DFT results

We ran r²SCAN+rVV10 on a shorted ferroelectric capacitor with P4mm BaTiO3(001) meeting the terminal Ir plane of IrAl(001) at both interfaces (16 cation planes thick, ending in TiO2 below and BaO above, CsCl-type IrAl strained to fit the film, abrupt single-domain model, polarized away from the top interface, planes counted from the interface that the polarization points away from) (remark: not checked against measurements; the electrode is strained by up to 6.2%) and found that its layer-projected DOS at the Fermi energy, cation layer 13 is 0.0038 per eV per cation, its layer-projected DOS at the Fermi energy, cation layer 14 is 0.34 per eV per cation, its layer-projected DOS at the Fermi energy, cation layer 15 is 0.0095 per eV per cation and its layer-projected DOS at the Fermi energy, cation layer 16 is 0.34 per eV per cation.

We ran r²SCAN+rVV10 on a shorted capacitor of tetragonal (P4mm) KNbO3 (001) between Au(001) electrodes (17 cation planes thick, ending in NbO2, fcc Au strained to fit the film, abrupt single-domain model, planes counted from the interface that the polarization points away from) (remark: not checked against measurements) and found that its layer-projected DOS at the Fermi energy, cation layer 13 is 0.81 per eV per cation, its layer-projected DOS at the Fermi energy, cation layer 14 is 0.0094 per eV per cation, its layer-projected DOS at the Fermi energy, cation layer 15 is 0.58 per eV per cation, its layer-projected DOS at the Fermi energy, cation layer 16 is 0.0066 per eV per cation and its layer-projected DOS at the Fermi energy, cation layer 17 is 0.23 per eV per cation.

We ran r²SCAN+rVV10 on a (001)-oriented SrRuO3/P4mm-BaTiO3/SrRuO3 heterostructure with RuO2-terminated electrodes under short-circuit boundary conditions (13 cation planes thick, ending in BaO, cubic perovskite SrRuO3 strained to fit the film, abrupt single-domain model, planes counted from the interface that the polarization points away from) (remark: not checked against measurements) and found that its layer-projected DOS at the Fermi energy, cation layer 13 is 0.024 per eV per cation.

We ran r²SCAN+rVV10 on tetragonal (P4mm) PbTiO3(001) sandwiched between short-circuited Pt(001) electrodes (21 cation planes thick, ending in PbO, fcc Pt strained to fit the film, abrupt single-domain model, planes counted from the interface that the polarization points away from) (remark: not checked against measurements) and found that its layer-projected DOS at the Fermi energy, cation layer 13 is 2e-07 per eV per cation, its layer-projected DOS at the Fermi energy, cation layer 14 is 1.3e-06 per eV per cation, its layer-projected DOS at the Fermi energy, cation layer 15 is 2.6e-06 per eV per cation, its layer-projected DOS at the Fermi energy, cation layer 16 is 2.3e-05 per eV per cation, its layer-projected DOS at the Fermi energy, cation layer 17 is 4.3e-05 per eV per cation and its layer-projected DOS at the Fermi energy, cation layer 18 is 0.00050 per eV per cation.

When tetragonal (P4mm) KNbO3(001) sandwiched between short-circuited Ag(001) electrodes (16 cation planes thick, ending in NbO2 below and KO above, fcc Ag strained to fit the film, abrupt single-domain model, polarized toward the top interface, reached by spontaneous reversal from the opposite polarity, planes counted from the interface that the polarization points away from) is calculated with r²SCAN+rVV10 (remark: not checked against measurements), the layer-projected DOS at the Fermi energy, cation layer 13 is 0.00013 per eV per cation, the layer-projected DOS at the Fermi energy, cation layer 14 is 2.3e-05 per eV per cation, the layer-projected DOS at the Fermi energy, cation layer 15 is 0.0027 per eV per cation and the layer-projected DOS at the Fermi energy, cation layer 16 is 0.012 per eV per cation.

When a shorted capacitor of tetragonal (P4mm) PbZr0.5Ti0.5O3 (001) between Al(001) electrodes (17 cation planes thick, ending in PbO, ordered alloy, fcc Al strained to fit the film, abrupt single-domain model, planes counted from the interface that the polarization points away from) is calculated with r²SCAN+rVV10 (remark: not checked against measurements; an electrode reconstructed), the layer-projected DOS at the Fermi energy, cation layer 13 is 0.00038 per eV per cation, the layer-projected DOS at the Fermi energy, cation layer 14 is 0.0014 per eV per cation, the layer-projected DOS at the Fermi energy, cation layer 15 is 0.0076 per eV per cation, the layer-projected DOS at the Fermi energy, cation layer 16 is 0.021 per eV per cation and the layer-projected DOS at the Fermi energy, cation layer 17 is 0.18 per eV per cation.

We ran r²SCAN+rVV10 on a shorted capacitor of tetragonal (P4mm) BaTiO3 (001) between Pt(001) electrodes (17 cation planes thick, ending in TiO2, fcc Pt strained to fit the film, abrupt single-domain model, planes counted from the interface that the polarization points away from) (remark: not checked against measurements) and found that its layer-projected DOS at the Fermi energy, cation layer 13 is 0.14 per eV per cation, its layer-projected DOS at the Fermi energy, cation layer 14 is 0.0026 per eV per cation, its layer-projected DOS at the Fermi energy, cation layer 15 is 0.25 per eV per cation, its layer-projected DOS at the Fermi energy, cation layer 16 is 0.014 per eV per cation and its layer-projected DOS at the Fermi energy, cation layer 17 is 0.18 per eV per cation.

We ran r²SCAN+rVV10 on a shorted capacitor of tetragonal (P4mm) PbTiO3 (001) between SrO-ended SrRuO3(001) electrodes (17 cation planes thick, ending in TiO2, cubic perovskite SrRuO3 strained to fit the film, abrupt single-domain model, planes counted from the interface that the polarization points away from) (remark: not checked against measurements) and found that its layer-projected DOS at the Fermi energy, cation layer 13 is 4.5e-05 per eV per cation, its layer-projected DOS at the Fermi energy, cation layer 14 is 4.5e-05 per eV per cation, its layer-projected DOS at the Fermi energy, cation layer 15 is 0.00076 per eV per cation, its layer-projected DOS at the Fermi energy, cation layer 16 is 0.0019 per eV per cation and its layer-projected DOS at the Fermi energy, cation layer 17 is 0.028 per eV per cation.

When a (001)-oriented SrMoO3/P4mm-PbTiO3/SrMoO3 heterostructure with SrO-terminated electrodes under short-circuit boundary conditions (17 cation planes thick, ending in TiO2, cubic perovskite SrMoO3 strained to fit the film, abrupt single-domain model, planes counted from the interface that the polarization points away from) is calculated with r²SCAN+rVV10 (remark: not checked against measurements), the layer-projected DOS at the Fermi energy, cation layer 13 is 0.60 per eV per cation, the layer-projected DOS at the Fermi energy, cation layer 14 is 0.0068 per eV per cation, the layer-projected DOS at the Fermi energy, cation layer 15 is 0.73 per eV per cation, the layer-projected DOS at the Fermi energy, cation layer 16 is 0.0090 per eV per cation and the layer-projected DOS at the Fermi energy, cation layer 17 is 0.65 per eV per cation.

When a shorted ferroelectric capacitor with P4mm BaTiO3(001) meeting the terminal Ru plane of RuAl(001) at both interfaces (16 cation planes thick, ending in TiO2 below and BaO above, CsCl-type RuAl strained to fit the film, abrupt single-domain model, polarized toward the top interface, planes counted from the interface that the polarization points away from) is calculated with r²SCAN+rVV10 (remark: not checked against measurements; the electrode is strained by up to 5.9%), the layer-projected DOS at the Fermi energy, cation layer 13 is 0.025 per eV per cation, the layer-projected DOS at the Fermi energy, cation layer 14 is 0.0023 per eV per cation, the layer-projected DOS at the Fermi energy, cation layer 15 is 0.21 per eV per cation and the layer-projected DOS at the Fermi energy, cation layer 16 is 0.072 per eV per cation.

We ran r²SCAN+rVV10 on a shorted capacitor of tetragonal (P4mm) BaTiO3 (001) between Ir(001) electrodes (17 cation planes thick, ending in BaO, fcc Ir strained to fit the film, abrupt single-domain model, planes counted from the interface that the polarization points away from) (remark: not checked against measurements) and found that its layer-projected DOS at the Fermi energy, cation layer 13 is 1.7e-06 per eV per cation, its layer-projected DOS at the Fermi energy, cation layer 14 is 0.00034 per eV per cation, its layer-projected DOS at the Fermi energy, cation layer 15 is 0.00012 per eV per cation, its layer-projected DOS at the Fermi energy, cation layer 16 is 0.0065 per eV per cation and its layer-projected DOS at the Fermi energy, cation layer 17 is 0.015 per eV per cation.

When a (001)-oriented SrRuO3/P4mm-KNbO3/SrRuO3 heterostructure with RuO2-terminated electrodes under short-circuit boundary conditions (17 cation planes thick, ending in KO, cubic perovskite SrRuO3 strained to fit the film, abrupt single-domain model, planes counted from the interface that the polarization points away from) is calculated with r²SCAN+rVV10 (remark: not checked against measurements), the layer-projected DOS at the Fermi energy, cation layer 13 is 1.7e-05 per eV per cation, the layer-projected DOS at the Fermi energy, cation layer 14 is 0.0024 per eV per cation, the layer-projected DOS at the Fermi energy, cation layer 15 is 0.00090 per eV per cation, the layer-projected DOS at the Fermi energy, cation layer 16 is 0.038 per eV per cation and the layer-projected DOS at the Fermi energy, cation layer 17 is 0.017 per eV per cation.

We ran r²SCAN+rVV10 on tetragonal (P4mm) KNbO3(001) sandwiched between short-circuited Rh(001) electrodes (17 cation planes thick, ending in NbO2, fcc Rh strained to fit the film, abrupt single-domain model, planes counted from the interface that the polarization points away from) (remark: not checked against measurements) and found that its layer-projected DOS at the Fermi energy, cation layer 13 is 0.22 per eV per cation, its layer-projected DOS at the Fermi energy, cation layer 14 is 0.0041 per eV per cation, its layer-projected DOS at the Fermi energy, cation layer 15 is 0.33 per eV per cation, its layer-projected DOS at the Fermi energy, cation layer 16 is 0.0094 per eV per cation and its layer-projected DOS at the Fermi energy, cation layer 17 is 0.21 per eV per cation.

When a shorted capacitor of tetragonal (P4mm) PbTiO3 (001) between Pd(001) electrodes (17 cation planes thick, ending in PbO, fcc Pd strained to fit the film, abrupt single-domain model, planes counted from the interface that the polarization points away from) is calculated with r²SCAN+rVV10 (remark: not checked against measurements), the layer-projected DOS at the Fermi energy, cation layer 13 is 0.00010 per eV per cation, the layer-projected DOS at the Fermi energy, cation layer 14 is 0.00085 per eV per cation, the layer-projected DOS at the Fermi energy, cation layer 15 is 0.0032 per eV per cation, the layer-projected DOS at the Fermi energy, cation layer 16 is 0.019 per eV per cation and the layer-projected DOS at the Fermi energy, cation layer 17 is 0.098 per eV per cation.

When tetragonal (P4mm) BaTiO3(001) sandwiched between short-circuited Ag(001) electrodes (16 cation planes thick, ending in TiO2 below and BaO above, fcc Ag strained to fit the film, abrupt single-domain model, polarized toward the top interface, reached by spontaneous reversal from the opposite polarity, planes counted from the interface that the polarization points away from) is calculated with r²SCAN+rVV10 (remark: not checked against measurements), the layer-projected DOS at the Fermi energy, cation layer 13 is 0.063 per eV per cation, the layer-projected DOS at the Fermi energy, cation layer 14 is 0.00087 per eV per cation, the layer-projected DOS at the Fermi energy, cation layer 15 is 0.053 per eV per cation and the layer-projected DOS at the Fermi energy, cation layer 16 is 0.019 per eV per cation.

We ran r²SCAN+rVV10 on a (001)-oriented SrNbO3/P4mm-KNbO3/SrNbO3 heterostructure with SrO-terminated electrodes under short-circuit boundary conditions (17 cation planes thick, ending in NbO2, cubic perovskite SrNbO3 strained to fit the film, abrupt single-domain model, planes counted from the interface that the polarization points away from) (remark: not checked against measurements) and found that its layer-projected DOS at the Fermi energy, cation layer 13 is 0.79 per eV per cation, its layer-projected DOS at the Fermi energy, cation layer 14 is 0.0098 per eV per cation, its layer-projected DOS at the Fermi energy, cation layer 15 is 0.72 per eV per cation, its layer-projected DOS at the Fermi energy, cation layer 16 is 0.0076 per eV per cation and its layer-projected DOS at the Fermi energy, cation layer 17 is 0.30 per eV per cation.

We ran r²SCAN+rVV10 on tetragonal (P4mm) BaTiO3(001) sandwiched between short-circuited Cr(001) electrodes (17 cation planes thick, ending in BaO, bcc Cr strained to fit the film, abrupt single-domain model, polarity named as it started, planes counted from the interface that the polarization points away from) (remark: not checked against measurements; the film lost most of its polarization as it relaxed) and found that its layer-projected DOS at the Fermi energy, cation layer 13 is 0.012 per eV per cation, its layer-projected DOS at the Fermi energy, cation layer 14 is 0.80 per eV per cation, its layer-projected DOS at the Fermi energy, cation layer 15 is 0.0075 per eV per cation, its layer-projected DOS at the Fermi energy, cation layer 16 is 0.41 per eV per cation and its layer-projected DOS at the Fermi energy, cation layer 17 is 0.050 per eV per cation.

We ran r²SCAN+rVV10 on a (001)-oriented LaNiO3/P4mm-KNbO3/LaNiO3 heterostructure with NiO2-terminated electrodes under short-circuit boundary conditions (17 cation planes thick, ending in KO, cubic perovskite LaNiO3 strained to fit the film, abrupt single-domain model, planes counted from the interface that the polarization points away from) (remark: not checked against measurements) and found that its layer-projected DOS at the Fermi energy, cation layer 13 is 1.7e-05 per eV per cation, its layer-projected DOS at the Fermi energy, cation layer 14 is 0.0042 per eV per cation, its layer-projected DOS at the Fermi energy, cation layer 15 is 0.00015 per eV per cation, its layer-projected DOS at the Fermi energy, cation layer 16 is 0.035 per eV per cation and its layer-projected DOS at the Fermi energy, cation layer 17 is 0.0036 per eV per cation.

We ran r²SCAN+rVV10 on a shorted capacitor of tetragonal (P4mm) KNbO3 (001) between TiN(001) electrodes (17 cation planes thick, ending in NbO2, rock-salt TiN strained to fit the film, abrupt single-domain model, planes counted from the interface that the polarization points away from) (remark: not checked against measurements; the electrode is strained by up to 6.0%) and found that its layer-projected DOS at the Fermi energy, cation layer 13 is 0.51 per eV per cation, its layer-projected DOS at the Fermi energy, cation layer 14 is 0.0077 per eV per cation, its layer-projected DOS at the Fermi energy, cation layer 15 is 0.59 per eV per cation, its layer-projected DOS at the Fermi energy, cation layer 16 is 0.0078 per eV per cation and its layer-projected DOS at the Fermi energy, cation layer 17 is 0.52 per eV per cation.

We ran r²SCAN+rVV10 on a shorted capacitor of tetragonal (P4mm) PbZr0.5Ti0.5O3 (001) between IrO2-ended SrIrO3(001) electrodes (17 cation planes thick, ending in PbO, ordered alloy, cubic perovskite SrIrO3 strained to fit the film, abrupt single-domain model, planes counted from the interface that the polarization points away from) (remark: not checked against measurements) and found that its layer-projected DOS at the Fermi energy, cation layer 13 is 8.9e-05 per eV per cation, its layer-projected DOS at the Fermi energy, cation layer 14 is 0.00042 per eV per cation, its layer-projected DOS at the Fermi energy, cation layer 15 is 0.0038 per eV per cation, its layer-projected DOS at the Fermi energy, cation layer 16 is 0.023 per eV per cation and its layer-projected DOS at the Fermi energy, cation layer 17 is 0.12 per eV per cation.